crystal	space group	method	elongation of the Wulff shape	flatness of the Wulff polyhedron	Wulff area ratio A_{hkl}/A_total for the dominant form [%]	surface energy weighted by Wulff facet area fractions [J m-2]	E_form (5 nm NP) [eV per atom]	sphericity of the Wulff shape
Ca₂HfO₄	Pbam	r²SCAN+rVV10	1.23	1.01	30	1.41	-3.435	0.924
CoAuTe₄	P2/m	DFT (r2SCAN)	1.08	1.92	25	0.33	-0.048	0.85
Nb5Se2	I4/mmm	r²SCAN+rVV10	1	5.71	75	0.63	-0.378	0.59
MnGeO3	C2/c	r²SCAN+U	1.27	1.182	44	0.86	-1.910	0.89